Calculated properties

[r²SCAN+rVV10] Ba2BiAlTe5 (barium bismuth aluminum telluride) in Cmc21: electron mass (along a) = 0.15 m_e, electron mass (along c) = 0.61 m_e, electron mass (along b) = 1.2 m_e
[DFT-r2SCAN] Pt3AuO6 in Cmmm: states at the Fermi level per eV per atom of its element (Pt 5d) = 0.22, states at the Fermi level per eV per atom of its element (Au 5d) = 0.32, states at the Fermi level per eV per atom of its element (O 2p) = 0.069
[r²SCAN+U] SrAg2PuCl8 (strontium silver plutonium chloride) in P-1: calculated band gap = 0.5 eV
[DFT-r2SCAN] Y2MnZnC (yttrium manganese zinc carbide) in P4/mmm: permittivity at 633 nm (ε1) = 4.7, permittivity at 633 nm (ε2) = 18
[DFT-r2SCAN] Ca-Ag-In-Al compound Ca2Ag4InAl3 in P-4m2: unscreened plasma energy of free electrons = 5.67 eV, least unscreened plasma energy over polarisations = 4.21 eV, lowest plasmon = 10.92 eV, plasmonic quality −ε1/ε2 at 633 nm = 0.97, sunlight absorbed by an opaque piece = 26 %, daylight through a 10 nm film = 34 %
[r²SCAN+rVV10] Tl3YbSe3 (thallium ytterbium selenide) in P21/m: formation energy = -1.0 eV per atom
[r²SCAN+U] CoV(PO4)2 in P21/m: elastic constant (C46) = -4.3 GPa
[DFT-r2SCAN] K2CeTe3O12 in R-3m: electron mass (in the ab plane) = 1.7 m_e, electron mass (along c) = 1.9 m_e
[DFT-r2SCAN] Y2Sc4Ge3O2 in I4/mmm: volume = 19 Å³ per atom
[r²SCAN+rVV10] Cs3Sc2NpSe6 in C2/m: mean Bader charge (Cs) = 0.76 e, mean Bader charge (Sc) = 1.82 e, mean Bader charge (Np) = 1.81 e, mean Bader charge (Se) = -1.29 e
[r²SCAN+U] Cs2Pu3O6 in C2/m: other spins edge below the valence band top = 2.84 eV, other spins edge above the conduction band bottom = 1.17 eV
[DFT-r2SCAN] La-Ni-Sn compound La3NiSn3 in C2/m: mean Bader charge (La) = 1.33 e, mean Bader charge (Ni) = -0.74 e, mean Bader charge (Sn) = -1.08 e
[DFT-r2SCAN] Ti8RhPd3 in P4/mmm: nearest neighbours (Ti–Rh) = 2.69 Å, nearest neighbours (Ti–Pd) = 2.73 Å
[DFT-r2SCAN] Rh-Sn compound Rh2Sn in Pnma: states at the Fermi level = 0.55 per eV per atom
[DFT-r2SCAN] Ag-Au-Bi compound AgAu4Bi in F-43m: reflectance (450 nm) = 46 %, reflectance (550 nm) = 55 %, reflectance (633 nm) = 54 %, reflectance (650 nm) = 54 %
[DFT-r2SCAN] Cs3Ca4F12 (cesium calcium fluoride) in Im-3m: states at the Fermi level = 0.87 per eV per atom